Compound & Space group & System & Method & Conduction-band effective mass [m₀] \\
\hline
Rb2InGaAs2O & Cm & at 3 GPa & PBEsol & 0.27 \\
C5Cl3MnO5Sn & P2_1/c & +1% (001) biaxial strain & r²SCAN+rVV10 & 1.88 \\